1. W2TiVO8 in #44: DFT-PBEsol theoretical VBM–CBM gap 0.00 eV
2. (11-20) PbAl2ZrO6 surface in #164, 5.2 Å thick film: HISS+SOC theoretical VBM–CBM gap 3.43 eV
3. Sc4C2F3 in #164, sheet, 1-layer slab: HSE06+D3(BJ) theoretical VBM–CBM gap 0.00 eV
4. AgZnCdTlS4 in I-4: PBE0 theoretical VBM–CBM gap 1.97 eV
5. Ti2MoSb in #123: DFT-r2SCAN theoretical VBM–CBM gap 0.00 eV
6. MoSeTe in #186, sheet, 1-layer slab: sX-LDA theoretical VBM–CBM gap 1.51 eV
7. Zr2CrZn in P4/mmm, (110) surface, 4.6 Å film: DFT-r2SCAN theoretical VBM–CBM gap 0.00 eV
8. (100) NbNi2Si2 surface in #139, 7.2 Å thick film: rMS-RPBEl theoretical VBM–CBM gap 0.00 eV
9. Ti5Sn, (100) film, about 8 Å thick, with zirconium in place of the outermost titanium: DFT-HSE06 theoretical VBM–CBM gap 0.00 eV
10. SrLaCo2O5 in P4/mmm: DFT-HSE06 theoretical VBM–CBM gap 0.00 eV
11. Ti3Pt4Bi4 in #121: DFT-HSE06 theoretical VBM–CBM gap 0.82 eV
12. BaMgCu2 in P63/mmc: HSE12 theoretical VBM–CBM gap 0.00 eV
13. In2GaAl2Sb5 in #119: HSEsol theoretical VBM–CBM gap 0.91 eV
14. BaPdInSn2 in #107: HISS theoretical VBM–CBM gap 0.00 eV
15. (110) TaNb2Al surface in #123, 7.2 Å thick film: optPBE-vdW theoretical VBM–CBM gap 0.00 eV
16. Hf4TiSSe9 in Cm, sheet, 1 layer: HSEsol theoretical VBM–CBM gap 0.91 eV